Simulation summary

monoclinic HfO2 (P21/c), Ca on Hf's site next to S on O's site; r2SCAN (remark: Ca_Hf–S_O(+4) may not be converged); metastable (4+/5+) CTL above the VBM: -0.57 eV; metastable (3+/4+) CTL above the VBM: 0.88 eV
baddeleyite (ZrO2), N-vacancy pair (N_O–v_O); r2SCAN; metastable (4+/5+) CTL above the VBM: 0.40 eV; metastable (3+/4+) CTL above the VBM: 0.75 eV; metastable (2+/3+) CTL above the VBM: 0.86 eV; metastable (+/2+) CTL above the VBM: 0.47 eV
HfZrO4 (Pc), Ga on Hf's site next to interstitial H, an ordered alloy; HSE06; metastable (−/0) CTL above the VBM: 5.20 eV; metastable (−/0) CTL below the CBM: 0.38 eV; metastable (2−/−) CTL above the VBM: 3.41 eV; metastable (2−/−) CTL below the CBM: 2.17 eV
alpha-quartz SiO2, C-C pair (C_O–C_O); HSE06 (remark: C_O–C_O(-4) may not be converged); metastable (4−/3−) CTL above the VBM: 6.86 eV; metastable (4−/3−) CTL below the CBM: 0.92 eV